Simulation summary

* reduced-density amorphous InGaZnO4 (ρ = 4.75 g cm⁻³), O vacancy (charge +1; the missing O was bonded to 1 In, 1 Ga and 1 Zn; nearest metals In at 1.7 Å, Zn at 1.9 Å, Ga at 2.7 Å, Zn at 2.9 Å and Zn at 3.6 Å): HSE06 on r2SCAN geometries (remark: not checked against measurements; a learned potential made the glass; this form is never the stable one in HSE06) standard deviation of the whole ESR pattern from In, Ga and H hyperfine splittings 242.6 mT, standard deviation of the whole ESR pattern from In, Ga and H hyperfine splittings (without the nucleus that adds most) 15.2 mT, participation ratio of the spin (as a share of a cell of about 170 atoms) 0.041
* amorphous indium gallium zinc oxide with an atomic ratio of In:Ga:Zn = 2:1:2, O vacancy (charge +1; the missing O was bonded to 1 In and 2 Ga; nearest metals Ga at 1.6 Å, Ga at 2.0 Å, In at 2.5 Å, Zn at 3.4 Å and Zn at 3.5 Å): LAK on r2SCAN geometries (remark: not checked against measurements; a learned potential made the glass; the structure isn't a minimum in HSE06; it may ionize in a larger cell; this form is never the stable one in HSE06) standard deviation of the whole ESR pattern from In, Ga and H hyperfine splittings 116.7 mT, standard deviation of the whole ESR pattern from In, Ga and H hyperfine splittings (without the nucleus that adds most) 11.1 mT, participation ratio of the spin (as a share of a cell of about 160 atoms) 0.029
* amorphous In-Ga-Zn oxide (In:Ga:Zn = 1:3:2), O vacancy (charge +1; the missing O was bonded to 2 Ga and 1 Zn; nearest metals Ga at 1.6 Å, Ga at 1.9 Å, Zn at 2.1 Å, Zn at 3.8 Å and Ga at 3.8 Å): LAK on r2SCAN geometries (remark: not checked against measurements; a learned potential made the glass; this form is never the stable one in HSE06) standard deviation of the whole ESR pattern from In, Ga and H hyperfine splittings 50.3 mT, standard deviation of the whole ESR pattern from In, Ga and H hyperfine splittings (without the nucleus that adds most) 23.1 mT, participation ratio of the spin (as a share of a cell of about 170 atoms) 0.048
* amorphous indium gallium zinc oxide with an atomic ratio of In:Ga:Zn = 1:1:2, O vacancy holding one H (charge 0; as H on metal; the missing O was bonded to 2 In and 2 Zn; nearest metals In at 1.9 Å, Zn at 2.0 Å, Zn at 2.2 Å, In at 2.7 Å and Zn at 3.5 Å): r²SCAN (remark: not checked against measurements; a learned potential made the glass; this form is never the stable one in HSE06) standard deviation of the whole ESR pattern from In, Ga and H hyperfine splittings 600.1 mT, standard deviation of the whole ESR pattern from In, Ga and H hyperfine splittings (without the nucleus that adds most) 26.0 mT, participation ratio of the spin (as a share of a cell of about 160 atoms) 0.029
* non-crystalline Ga-Zn oxide of metal composition Ga:Zn = 1:1, O vacancy (charge +1; the missing O was bonded to 1 Ga and 2 Zn; nearest metals Ga at 1.8 Å, Zn at 2.1 Å, Zn at 2.2 Å, Ga at 2.9 Å and Ga at 3.3 Å): r²SCAN (remark: not checked against measurements; a learned potential made the glass; this form is never the stable one in HSE06) standard deviation of the whole ESR pattern from In, Ga and H hyperfine splittings 44.8 mT, standard deviation of the whole ESR pattern from In, Ga and H hyperfine splittings (without the nucleus that adds most) 4.4 mT, participation ratio of the spin (as a share of a cell of about 160 atoms) 0.050
* Ga2O3 in the amorphous phase, O vacancy holding one H (charge 0; as H on metal; the missing O was bonded to 3 Ga; nearest metals Ga at 1.9 Å, Ga at 2.0 Å, Ga at 2.4 Å, Ga at 3.4 Å and Ga at 3.6 Å): HSE06 on r2SCAN geometries (remark: not checked against measurements; a learned potential made the glass; it may ionize in a larger cell; this form is never the stable one in HSE06) standard deviation of the whole ESR pattern from In, Ga and H hyperfine splittings 191.5 mT, standard deviation of the whole ESR pattern from In, Ga and H hyperfine splittings (without the nucleus that adds most) 50.0 mT, participation ratio of the spin (as a share of a cell of about 180 atoms) 0.024
* amorphous In-Ga-Zn oxide (In:Ga:Zn = 3:1:2), interstitial H (charge 0; as H on metal; nearest metals Zn at 1.9 Å, In at 2.0 Å, Ga at 2.6 Å, In at 2.9 Å and Zn at 3.0 Å): HSE06 on r2SCAN geometries (remark: not checked against measurements; a learned potential made the glass; the structure isn't a minimum in HSE06; this form is never the stable one in HSE06) standard deviation of the whole ESR pattern from In, Ga and H hyperfine splittings 37.7 mT, standard deviation of the whole ESR pattern from In, Ga and H hyperfine splittings (without the nucleus that adds most) 16.1 mT, participation ratio of the spin (as a share of a cell of about 170 atoms) 0.045
* amorphous indium gallium zinc oxide with an atomic ratio of In:Ga:Zn = 1:3:6, O vacancy (charge +1; the missing O was bonded to 1 In, 2 Ga and 1 Zn; nearest metals Ga at 1.7 Å, Zn at 2.2 Å, In at 2.6 Å, Ga at 2.8 Å and Ga at 3.1 Å): r²SCAN (remark: not checked against measurements; a learned potential made the glass; this form is never the stable one in HSE06) standard deviation of the whole ESR pattern from In, Ga and H hyperfine splittings 91.9 mT, standard deviation of the whole ESR pattern from In, Ga and H hyperfine splittings (without the nucleus that adds most) 7.6 mT, participation ratio of the spin (as a share of a cell of about 150 atoms) 0.042